According to DFT-LDA, URhGa5 intermetallic (space group P4/mmm) (remark: doubtful: the average over energy may be far from the value at the Fermi level itself, and can even change the other way) has a DOS within ~0.2 eV of EF of 0.614 states/eV per atom.

At the DFT-LDA level, ScFeC2 (space group Amm2) (+1.6% biaxial strain in the (001) plane) shows a DOS within ~0.2 eV of EF of 0.616 states/eV per atom, a Fermi-surface average of vF of 2.249 10⁵ m/s, a near-EF spin polarization of -21.90 %, a maximum site-projected spin moment of 0.625 μB, a spin-orbit-induced magnetic anisotropy energy (positive for an easy axis) of -0.001 meV/atom and a Ku of -0.014 MJ/m³.